* In vacancy near the In-terminated InP(001)/Al$_2$O$_3$ interface, interface 1 (Al$_2$O$_3$ on the upper cation-terminated (001) face of InP), 1.2 Å into InP, bonded to 2 O + 2 P: HISS (remark: one site in one model; a metastable level in HSE06; the defect moves or rebonds away from this site; the same calculation in HSE06 missed its lab check) energy of the 0/-1 transition level relative to the valence-band edge of InP 1.26 eV
* V_P near the interface of HfO$_2$ with the In-terminated (001) face of InP, interface 1 (HfO$_2$ on the upper cation-terminated (001) face of InP), 8.0 Å into InP, bonded to 4 In: TASK (remark: one site in one model; not converged with the cell's size; the same calculation in HSE06 missed its lab check) energy of the +1/-1 transition level relative to the valence-band edge of InP 0.85 eV